pristine W(110), surface W atom (bonded to 10 W, and to C and Ru of the adsorbate; 0.1 Å above the adsorbate-free surface's top heavy atom) beside the adsorbed product of the step Ru(dmbd)(CO)3 → Ru(dmbd)(CO)2* + CO* (dmbd = 2,3-dimethylbutadiene), areal coverage of 0.88 per square nanometer / r²SCAN on r²SCAN+rVV10 geometries (remark: the product may have lower forms) / Q$_{Bader}$ of W (ground state): 0.43 e / final-state Bader charge of W, including the core-hole charge: -0.16 e